Calculated properties

rhombohedral Li2BrI (space group R3m) by PET-OMat-S (machine-learned potential) (remark: without LO-TO splitting) => maximum zone-center phonon frequency (no LO-TO splitting) 332 1/cm
rhombohedral Pd2Pt3 (space group R-3m) by EAM (force field) (remark: without LO-TO splitting) => maximum zone-center phonon frequency (no LO-TO splitting) 188 1/cm